DFT results

crystal; system; method; remark; result
hexagonal-phase La2O3(0001) hydroxylated to 10.0 OH groups/nm²; "reaction SiMe3(NMe2) → SiMe3* + NMe2* (with further changes of bonds; SiMe3(NMe2) = (dimethylamino)trimethylsilane), 1.20 nm² cell"; rev-vdW-DF2//r2SCAN+rVV10; "not checked against measurements; other bonds change too; the slab has a lower form; the surface has many forms, and lower ones may exist"; reaction energy (from the separated reactants to the adsorbed products) -1.44 eV
amorphous HfO2 surface with 6.7 F atoms per nm²; reaction F* + BuSH → SBu* + HF (BuSH = butanethiol), 1.19 nm² cell; optB88-vdW//r2SCAN+rVV10; "not checked against measurements; one patch of a glass that a learned potential made; other bonds change too; the slab has a lower form"; "reaction energy (from the separated reactants to the adsorbed products) -0.52 eV; reaction energy (from the separated reactants to the separated products) 0.62 eV; desorption energy of the gaseous product 1.14 eV"
otherwise clean silicon (001) surface with 2×1 periodicity and a single carbon atom immediately below the reaction site; "reaction SiH3* → SiH2* + H* (decomposition of an adsorbed fragment; the group's H moves to a surface Si atom that is three or more bonds from its site, and its Si atom bonds to a surface Si atom that is two bonds from its site) at the two atoms of one dimer (Si-SiH3 and Si-H), 2.36 nm² cell"; RPBE//r2SCAN+rVV10; not checked against measurements; reaction energy (to the product, at the best site found) -1.21 eV
Si(100)-2×1:H, with a single H on every dimer atom; reaction Si-H* + HfCl4 → Si-HfCl3* + HCl, 1.18 nm² cell; optB88-vdW//r2SCAN+rVV10; not checked against measurements; "reaction energy (from the separated reactants to the adsorbed products) 0.92 eV; reaction energy (from the separated reactants to the separated products) 1.30 eV; desorption energy of the gaseous product 0.39 eV"
step Al(acac)Cl2_ad → Al(acac)Cl_ad + Cl_ad on the Al/Ni-terminated NiAl(110) slab; acac: acetylacetonate; r2SCAN+rVV10//rev-vdW-DF2; this method puts whole depositions too far uphill; reaction energy (each species adsorbed separately) -0.20 eV
pristine (100) surface of TiN; "reaction [CH3O]* + Mo(NtBu)2(NMe2)2 → NMe2* + [CH3O]Mo(NtBu)2(NMe2) (Mo(NtBu)2(NMe2)2 = bis(tert-butylimido)bis(dimethylamido)molybdenum) at a full inhibitor layer of trimethoxy(propyl)silane (bound by Si(nPr)(OMe)3 → SiC5H13O2* + CH3O*; 1.7 per nm²), 1.78 nm² cell"; r2SCAN+rVV10; not checked against measurements; "reaction energy (from the separated reactants to the adsorbed products) 0.27 eV; reaction energy (from the separated reactants to the separated products) 0.75 eV"
H/AlN(0001); "reaction Mg(C5H5)2(g) + H* → MgC5H5* + C5H6(g) (exchange with a surface group; the molecule's C atom bonds to the surface group's H atom, and the rest of the molecule stays on the surface) at a surface Al atom, H on three top atoms in four, 1.00 nm² cell"; RPBE//r2SCAN+rVV10; "not checked against measurements; the product isn't quite the equation's"; reaction energy (from the separated reactants to the adsorbed products, before desorption) -0.96 eV
Si0.5Ge0.5(100)(2×1) with one F per dimer atom; "etch step (*Ge)2GeF2 + H(g) → (*Ge)GeHF2 + *Ge• (H• breaking the Ge-Ge back bond; once the site has reacted with 1 F2), 1.22 nm² cell"; HSE06-D3(BJ)//r2SCAN+rVV10 with a ωB97M-V cluster correction; "not checked against measurements; its electronic state is in doubt; one random arrangement of the alloy"; reaction energy (from the separated reactants to the product) -1.40 eV
conversion of the adsorbed aluminum complex Al(acac)Cl2 to AlCl2* and acac* on RhAl(110) terminated by a plane of aluminum and rhodium atoms; acac: acetylacetonate; optB88-vdW//rev-vdW-DF2; this method puts whole depositions too far uphill; reaction energy (each species adsorbed separately) 0.78 eV
the reaction Ru(C6H6)(chd)* + O* → Ru(cyclo[CH2CHCHCHCHCH])(C6H6)* + OH* on Ru(0001); chd: 1,3-cyclohexadiene; optB88-vdW//rev-vdW-DF2; this method puts whole depositions too far uphill; reaction energy (each species adsorbed separately) -1.62 eV
reaction Al(acac)(CH3)2* → Al(acac)(CH3)* + CH3* on Rh(111); acac: acetylacetonate; r2SCAN+rVV10//rev-vdW-DF2; "this method puts whole depositions too far uphill; a bond is so stretched that an adsorbate may be little more than its pieces; the slab's lower magnetic state isn't used"; reaction energy (each species adsorbed separately) -0.44 eV
scission of AlH2Br* into AlH2* and Br* on γ-TiAl(110) terminated by Al; -; r2SCAN+rVV10//rev-vdW-DF2; "this method puts whole depositions too far uphill; a bond is so stretched that an adsorbate may be little more than its pieces; the slab's lower magnetic state isn't used"; reaction energy (each species adsorbed separately) 0.48 eV
elementary step SiFI3* → SiFI2* + I* on the Si-terminated (011) surface of MnP-type RhSi (axes b < a < c); -; rev-vdW-DF2; not checked against measurements; reaction energy (each species adsorbed separately) -1.62 eV
loss of one N atom from adsorbed HCN to the Co/Si-terminated CoSi(100) surface, leaving CH* and N*; -; optB88-vdW//rev-vdW-DF2; not checked against measurements; reaction energy (each species adsorbed separately) 0.06 eV
reaction of adsorbed AlBr with adsorbed H to form adsorbed Al and adsorbed HBr on Al-terminated Al3Ti(110); -; rev-vdW-DF2; this method puts whole depositions too far uphill; reaction energy (each species adsorbed separately) 1.62 eV
elementary reaction Ta(NH)I* + H* → Ta(NH)* + HI* on ε-TaN(10-11) with N termination; -; RPBE//rev-vdW-DF2; this method puts whole depositions too far uphill; reaction energy (each species adsorbed separately) 2.86 eV
Cl–H bond cleavage (HCl* → Cl* + H*) on the N-covered (9.7 atoms/nm²) Si termination of tetragonal MoSi2(112); 1.24 nm² cell; r2SCAN+rVV10//rev-vdW-DF2; "not checked against measurements; the surface itself rearranges; an adsorbed state may be short-lived; only a state on top of the layer, and a chemisorbed one may have been missed; the layer rearranges into a lower form than its reference; the layer has a lower arrangement that the search missed; may include a further rebuilding of the surface"; reaction energy (each species adsorbed separately) -2.24 eV
SiCl2I2(ads) → SiCl2I(ads) + I(ads) on Si-terminated tetragonal WSi2(112); -; optB88-vdW//rev-vdW-DF2; "not checked against measurements; an adsorbate has partly split"; reaction energy (each species adsorbed separately) -0.65 eV
the reaction cyclo[C(CHCH3)CHCHCHCH]* + O* → cyclo[C(CHCH2)CHCHCHCH]* + OH* on Ir(111); -; rev-vdW-DF2; not checked against measurements; reaction energy (each species adsorbed separately) 0.15 eV
amorphous SiO2 with 4.1 OH/nm²; "reaction O-H* + RuCpEt(CO)2 → O-Ru(C5H5)(CO)2* + C2H6 (RuCpEt(CO)2 = dicarbonyl(cyclopentadienyl)(ethyl)ruthenium) at a full inhibitor layer of (dimethylamino)trimethylsilane (bound by SiMe3(NMe2) + H* → SiC3H9* + C2H7N; 2.8 per nm²), less one molecule per cell,, 1.45 nm² cell"; rev-vdW-DF2//r2SCAN+rVV10; "not checked against measurements; one patch of a glass that a learned potential made; the slab has a lower form"; "reaction energy (from the separated reactants to the adsorbed products) -0.03 eV; reaction energy (from the separated reactants to the separated products) -0.23 eV"
breakdown of CoH(PF2)(PF3) already adsorbed on Al/Co-terminated CoAl(110) into CoH(PF2)* and PF3*; -; optB88-vdW//rev-vdW-DF2; this method puts whole depositions too far uphill; reaction energy (each species adsorbed separately) 0.01 eV
the reaction CH2CHC* → CHCHC* + H* on Si-terminated C49-TiSi2(021) (axes a < c < b); -; RPBE//rev-vdW-DF2; not checked against measurements; reaction energy (each species adsorbed separately) -0.13 eV
the reaction CH3NH2* → CH3NH* + H* on Ni/Si-terminated NiSi(111); -; RPBE//rev-vdW-DF2; not checked against measurements; reaction energy (each species adsorbed separately) -0.40 eV
amorphous Al2O3 with 7.2 OH/nm²; reaction OH* + tBuCOOH → O2CtBu* + H2O (tBuCOOH = pivalic acid), 1.11 nm² cell; HSE06-D3(BJ)//r2SCAN+rVV10; "not checked against measurements; one patch of a glass that a learned potential made; the slab has a lower form"; "reaction energy (from the separated reactants to the adsorbed products) -1.29 eV; reaction energy (from the separated reactants to the separated products, with the surface annealed) -0.57 eV"